According to HISS, Zr2InN (space group P63/mmc) (-1% uniaxial strain along [0001]) has a volume per atom of 17.1 Å^3/atom. According to vdW-DF-C09, Li<sub>2</sub>SiTe<sub>3</sub> (space group #44) has a volume per atom of 29.5 Å^3/atom. At the r²SCAN level, ZrTa2Fe3 (space group P4/mmm) shows an aggregate shear-wave velocity V<sub>S</sub> of 2.581 km s⁻¹ and a Debye temperature derived from elastic moduli of 348.5 K. According to MS-B86bl, SnSi<sub>6</sub>C<sub>3</sub>Ge<sub>4</sub> (space group #8) has an electronic density of states near the Fermi level (within about 0.4 eV) of 0.175 states/eV per atom. According to r²SCAN+D3(BJ), SrGeF (space group #166) (remark: doubtful: it includes the strain energy of another functional's geometry) has a formation energy per atom of -2.39 eV atom⁻¹. According to rev-vdW-DF2, CsLuCl<sub>2</sub>Br<sub>2</sub> (space group #160) (at 1 GPa) (remark: doubtful) has an effective mass of electrons of 1.76 m_e. At the PBEsol level, Cd2Mg2SSe3 (space group P3m1) shows a B<sub>0</sub> of 52 GPa. At the HSE06 level, 2H-YCuO<sub>2</sub> (space group #194) (-3% biaxial strain in the (0001) plane) shows a lattice strain Δd/d<sub>0</sub> of the (0001) planes of 1.840 %.